DFT results

When a Zn dopant on a Ga site (ZnGa) (site 3 of 3) in Al3 As2 Ga3 P4 in Cm (1/9 substitution) is calculated with HSE06, the calculated largest gap near E_F is 1.842 eV and the calculated HOMO-LUMO energy gap ΔE_HL is 0.000 eV.
When neutral Li at an interstitial site (Li_i) in C2 Si1 Ti1 in P-4m2 (supercell of 32 atoms) is calculated with HSE06, the calculated largest gap near E_F is 1.677 eV and the calculated HOMO-LUMO energy gap ΔE_HL is 0.000 eV.
We ran r²SCAN on a Cs dopant on a Ba site (CsBa) (12-fold site) in Ba3 O9 Sr1 Ta2 in P-3m1 (11.1% Cs doping) and found that its calculated largest gap near E_F is 3.773 eV and its calculated HOMO-LUMO energy gap ΔE_HL is 0.000 eV.
We ran optPBE-vdW on a neutral vacant Li site (VLi) in Ba1 Li1 P1 in P6_3/mmc (supercell of 24 atoms) and found that its calculated largest gap near E_F is 1.034 eV and its calculated HOMO-LUMO energy gap ΔE_HL is 0.000 eV.